First-principles data

- Si(110):H (1 H per top Si) after H → F exchange at 2.4 sites/nm², recoil ejection of SiF from the surface, individual trajectory after a 10.07 eV surface-normal kick toward the vacuum on SiF as a whole, linked to the slab by 3 Si–Si bonds, its Si located 1.31 Å below the uppermost atom, 1.25 nm² cell at 0 K: r²SCAN molecular dynamics kinetic energy of SiF along the surface normal at t = 8.34 fs 9.10 eV, kinetic energy of SiF along the surface normal at t = 17.09 fs 7.20 eV, kinetic energy of SiF along the surface normal at t = 27.59 fs 5.03 eV, kinetic energy of SiF along the surface normal at t = 39.59 fs 3.43 eV, kinetic energy of SiF along the surface normal at t = 53.09 fs 2.40 eV, kinetic energy of SiF along the surface normal at t = 71.09 fs 1.60 eV